Computed values

Y<sub>6</sub>S<sub>3</sub>Te<sub>5</sub>Se (Cm) by HSE06+D3(BJ) → calculated band-gap energy 1.94 eV
YAgZrS4 (Imma) by MS0 → calculated band-gap energy 0.93 eV
MgIrZn (I4mm), (110) face, 17.8 Å film by MS-B86bl → calculated band-gap energy 0.00 eV
Mg<sub>2</sub>La<sub>3</sub>Au<sub>3</sub>Sn (Amm2), (010) face, 19.6 Å film by HSE06 → calculated band-gap energy 0.00 eV
SnGeSeTe (R3m), (010) surface, 6.3 Å film by HSE06 → calculated band-gap energy 0.64 eV
monoclinic AlGa₃TeSeS₂ (Cm, monoclinic) by rev-vdW-DF2 → calculated band-gap energy 0.92 eV
MgPb<sub>3</sub>SnS<sub>5</sub> (R3m) by HSE06 → calculated band-gap energy 0.51 eV
VSn<sub>2</sub> (P6<sub>4</sub>22), (0001) face, 9.7 Å film by PBEsol (remark: doubtful) → calculated band-gap energy 0.00 eV